Relaxed structures from a DFT study of W on Hf's site next to Zr on Hf's site in HfO2 (P21/c)

They can include metastable forms, forms that only their symmetry keeps from distorting, and reference structures, such as a clean host or a free molecule. Many lattices were held, and may come from another functional. Learned potentials proposed many of the starting structures, and made any amorphous part.

A supercell with the defect (46 Hf, 96 O, 1 W and 1 Zr atoms, net moment 2 μB), relaxed in HSE06:
144
Lattice="-4.2489 10.3633 -5.2169 4.2489 10.3633 5.2169 11.0918 -5.1816 -5.2374" pbc="T T T"
Hf 7.722 5.417 -8.928
O 6.146 6.522 -7.953
O 6.642 8.998 -7.786
O 6.648 3.852 -7.731
O 8.48 0.87 -7.037
O 3.358 6.044 -7.028
O 8.472 6.056 -7.05
O 8.47 11.222 -7.044
Hf 5.082 4.97 -6.756
Hf 5.079 10.128 -6.773
Hf 7.305 2.381 -6.319
Hf 2.188 7.555 -6.308
Hf 7.296 7.552 -6.326
O 9.033 -1.703 -5.963
O 3.911 3.46 -6.028
O 9.025 3.466 -6.037
O -1.208 8.645 -6.019
O 3.9 8.644 -6.021
O 9.017 8.641 -6.042
O 5.74 1.258 -5.354
O 10.855 1.256 -5.351
O 10.852 6.44 -5.352
O 10.852 11.622 -5.355
O 10.827 -3.907 -5.335
O 0.625 6.437 -5.336
O 5.737 6.437 -5.341
O 0.628 11.619 -5.338
O 5.741 11.614 -5.347
O 6.22 3.926 -5.117
O 1.101 9.108 -5.106
O 6.223 9.103 -5.139
O 8.052 1.737 -4.434
O 2.935 6.901 -4.42
O 8.047 6.898 -4.439
O -2.172 12.076 -4.428
O 2.937 12.081 -4.429
O 8.051 12.08 -4.434
W 9.795 -2.376 -4.181
Hf 9.77 2.812 -4.151
Hf 9.761 7.985 -4.155
Hf 9.766 13.171 -4.155
Hf 4.655 2.803 -4.144
Hf -0.468 7.994 -4.136
Hf 4.65 7.988 -4.147
Hf -0.462 13.17 -4.142
Hf 4.655 13.17 -4.148
Zr 6.898 0.203 -3.714
Hf 11.982 0.211 -3.718
Hf 1.761 5.397 -3.697
Hf 6.876 5.397 -3.703
Hf 11.986 5.402 -3.711
Hf 1.762 10.581 -3.699
Hf 6.873 10.579 -3.711
Hf 11.985 10.577 -3.708
Hf 6.891 15.767 -3.7
O 8.6 -0.888 -3.424
O 3.479 4.309 -3.418
O 8.596 4.314 -3.422
O -1.648 9.493 -3.41
O 3.476 9.49 -3.415
O 8.594 9.491 -3.426
O 3.474 14.667 -3.414
O 8.589 14.666 -3.422
O 5.307 1.337 -2.727
O 10.421 1.33 -2.743
O 0.19 6.515 -2.723
O 5.31 6.516 -2.73
O 10.422 6.518 -2.736
O 0.194 11.699 -2.726
O 5.309 11.697 -2.734
O 10.425 11.698 -2.743
O 5.307 16.876 -2.736
O 5.77 -1.346 -2.498
O 0.672 3.85 -2.499
O 5.789 3.848 -2.506
O 10.901 3.846 -2.511
O 0.668 9.03 -2.498
O 5.788 9.028 -2.514
O 10.906 9.026 -2.502
O 0.671 14.21 -2.498
O 5.79 14.212 -2.507
O 2.501 0.87 -1.815
O 7.627 0.867 -1.815
O 2.502 6.053 -1.812
O 7.624 6.057 -1.819
O 12.734 6.07 -1.825
O 2.506 11.241 -1.816
O 7.615 11.234 -1.825
O 2.505 16.421 -1.819
Hf 4.219 -0.215 -1.533
Hf -0.889 4.973 -1.52
Hf 4.221 4.965 -1.534
Hf 9.339 4.966 -1.539
Hf -0.899 10.148 -1.532
Hf 4.221 10.149 -1.535
Hf 9.33 10.146 -1.541
Hf -0.898 15.326 -1.528
Hf 4.222 15.329 -1.535
Hf 1.327 2.376 -1.083
Hf 6.444 2.372 -1.096
Hf 11.551 2.369 -1.1
Hf 1.33 7.56 -1.085
Hf 6.442 7.556 -1.093
Hf 11.559 7.563 -1.085
Hf 1.328 12.739 -1.086
Hf 6.445 12.739 -1.093
Hf 1.327 17.919 -1.087
O 3.044 3.462 -0.81
O 8.161 3.463 -0.815
O 13.268 3.462 -0.822
O 3.044 8.648 -0.803
O 8.156 8.644 -0.811
O 3.038 13.837 -0.795
O 4.875 6.438 -0.119
O 10.025 6.441 -0.121
O 4.874 11.621 -0.119
O 0.254 3.916 0.106
O 5.354 3.924 0.104
O 10.469 3.928 0.101
O 0.241 9.11 0.113
O 5.354 9.107 0.104
O 10.46 9.094 0.095
O 0.234 14.289 0.116
O 5.352 14.287 0.107
O 0.236 19.483 0.11
O 2.068 6.902 0.8
O 7.189 6.893 0.787
O 12.351 6.911 0.807
O 2.073 12.078 0.795
O 7.186 12.079 0.79
O 2.071 17.255 0.798
Hf 3.785 7.989 1.08
Hf 8.896 7.989 1.078
Hf 3.787 13.17 1.081
Hf 6.008 5.396 1.519
Hf 6.008 10.58 1.52
O 2.614 4.311 1.801
O 2.609 9.493 1.813
O 7.72 9.488 1.8
O 2.596 14.65 1.837
O 4.441 6.516 2.491
O 4.441 11.699 2.499
O 4.918 9.029 2.718
Hf 3.349 10.148 3.693
